Calculated properties

B11 TiAu in P4/nmm, Nb substituting for Ti, 1 in 16 by DFT (r2SCAN) (remark: doubtful: it includes the strain energy of another functional's geometry) => substitution energy 0.6 eV
Mg2SnGeO4 in Pm by HSE06@PBE => theoretical band gap 2.6 eV
titanium(IV) sulfide (TiS2) in P6_3/mmc, free-standing 2D crystal, 4 layers thick by DFT-LDA => cleavage energy 0.3 J/m²
AlAsGaP in R3m, point defect Si_Ga, 1 in every 7 substituted by B3LYP (remark: doubtful) => net spin moment of the cell 1 μB
rhombohedral bismuth(11-20) surface, thickness t = 11.5 Å by DFT (PBE) => mean distance to the nearest neighbour 3.005 Å, distance between the film's outermost nuclei 8.804 Å, shortest distance between two atoms 2.931 Å
TaNbC2 in R-3m, P substituting for C, 1 in 14 by DFT (PBEsol) => substitution energy 1.5 eV
ReSi4V(100) surface in C2/m, thickness t = 11.6 Å by DFT (PBE) => work function 4.5 eV
AgNaO(110) surface in F-43m, thickness t = 6.0 Å by DFT (PBE) => ionization potential 4.0 eV